Calculated properties

compound, symmetry, system, theory, remark, surface energy per unit area [J m-2]
InPaO4, I41/amd, (213) surface, r2SCAN, perhaps lowered by a distortion, 1.07
Ca16MnSi7O32 (100) surface, "P1, no. 1", -, r2SCAN, -, 1.04